compound & symmetry & case & functional & remark & result & measured \\
\hline
orthorhombic Ag3CuAl8 & #21 & (001) plane strained biaxially by +0.8% & r²SCAN & - & longest distance from Ag to its first shell of neighbours 2.809 Å; strain normal to the (001) plane -0.807 % & - \\
Hf2ZrTiN4Br4 & - & sheet, +1.5% biaxial strain in its plane & LDA & - & energy relative to the unstrained cell 5.514 meV/atom; mean in-plane stress, positive in tension 2.694 N/m & - \\
WSe2 & - & sheet & GFN1-xTB (tight binding) & without LO-TO splitting & highest zone-center phonon frequency 310 cm⁻¹ & - \\
orthorhombic Ti2Sn3O10 & #65 & - & r²SCAN & - & hole mass (harmonic mean over directions) 1.638 m_e; energy relative to the Cmm2 order -3.813 meV/atom & - \\
hexagonal ordered In0.75Ga0.25N & #186 & (10-10) plane strained biaxially by +2% & LDA & - & volume 14.3 Å³ per atom & - \\
Pb2ScTaO6 & P4/mmm & on the lattice of Ba2ScTaO6 & PBE & - & computed band gap 2.17 eV & - \\
trigonal CdGeNP & #156 & - & PBE & - & computed band gap 0.37 eV & - \\
trigonal CrMoN2 & #156 & -1.5% biaxial (0001) strain at constant perpendicular cell length & PBEsol & - & density of states within about 0.2 eV of the Fermi level 0.514 states/eV per atom; energy relative to the unstrained cell 11.42 meV/atom; mean in-plane stress, positive in tension -13.88 GPa & - \\
trigonal InScNAs & #156 & using the InGaNAs cell parameters & LDA & - & density of states within about 0.2 eV of the Fermi level 0.465 states/eV per atom & - \\
HfTaW & Imma & - & SevenNet-0 (machine-learned potential) & - & volume 19.3 Å³ per atom & - \\
orthorhombic CdInGaS4 & #16 & - & HSE06 & - & computed band gap 2.60 eV & CdInGaS4 (phase not stated): band gap = 2.58 eV (single crystal, 20 K, indirect, optical absorption edge) \\
monoclinic MgZn5O6 & #8 & - & PBE & - & hole mass (harmonic mean over directions) 0.615 m_e & - \\